## TeAsCl [P3m1], 2D form, 1L nanosheet
LDA+SOC results
remark: doubtful
valence band maximum below the vacuum level: 5.48 eV

## BaSr4La [Amm2]
HSE06 results
density of states N(E) averaged over approximately E_F ± 0.4 eV: 1.394 states/eV per atom

## ScZn2 [P6_3/mmc]
r2SCAN+SOC results
density of states N(E) averaged over approximately E_F ± 0.4 eV: 0.743 states/eV per atom

## TaNiP [Pnma], (010) surface plane, film thickness 3.6 Å
PET-MAD-S 1.6 (machine-learned potential) results
E_surf: 2.15 J/m²

## Rh4Zn3Sb [I4/mmm], (100) surface plane, film thickness 8.6 Å
r2SCAN results
work function φ: 4.66 eV

## Pd7In [Fm-3m], Pb substituting for In, 1 in 4
r2SCAN results
unit-cell edge length a: 7.920 Å
average distance from the impurity site to the 12 nearest atoms: 2.826 Å
relative change in mean atomic volume: 0.722 %

## Ge2Bi2S2Te3 [R3m], phosphorus atom occupying a sulfur lattice site (next to 3 Bi), substituted fraction x = 1/8
optB86b-vdW results
remark: doubtful
total spin moment m_s of the cell: 0.001 μ_B
highest spin magnetic moment among all atomic sites: 0.000 μ_B

## ordered ZrSb0.5P0.5 [P6_3/mmc], scandium atom occupying a zirconium lattice site, substituted fraction x = 1/16
r2SCAN results
energy of substitution: -0.11 eV

## HfTa2Nb2 [R-3m]
PBEsol results
density of states N(E) averaged over approximately E_F ± 0.4 eV: 1.363 states/eV per atom

## NiSiP2 [P-4m2], neutral P vacancy, 32-atom cell
PBEsol+DMFT results
maximum PM-phase persistent d-shell moment: 0.172 μ_B
largest instantaneous d-shell moment m_inst: 1.032 μ_B

## TaPtSSe3 [P3m1], neutral Se vacancy (site 3 of 3), 24-atom cell
AM05 results
density of states N(E) averaged over approximately E_F ± 0.4 eV: 0.414 states/eV per atom

## CoAlGe [P4/nmm], Pb substituting for Ge, 1 in 8
r2SCAN results
density of states N(E) averaged over approximately E_F ± 0.4 eV: 0.362 states/eV per atom
spin polarization near E_F: 13.82 %
total spin moment m_s of the cell: 4.761 μ_B
highest spin magnetic moment among all atomic sites: 0.717 μ_B

## Sn2ZnO3 [Pmmn], 2D form, 1L nanosheet
SOGGA results
remark: doubtful: it includes the strain energy of another functional's geometry
formation energy from the elements: -1.19 eV atom⁻¹

## RuCo2Cu [I-4m2]
r2SCAN+rVV10 results
density of states N(E) averaged over approximately E_F ± 0.4 eV: 0.575 states/eV per atom
spin polarization near E_F: -31.37 %
highest spin magnetic moment among all atomic sites: 2.080 μ_B

## Sr3Pt4Ga7 [P-1], zinc atom occupying a platinum lattice site (5-fold site), substituted fraction x = 1/8
HSE06 results
density of states N(E) averaged over approximately E_F ± 0.4 eV: 0.351 states/eV per atom

## cubic tin monotelluride, tungsten atom occupying a tin lattice site, substituted fraction x = 1/16
r2SCAN+rVV10 results
remark: doubtful
energy of substitution: 3.47 eV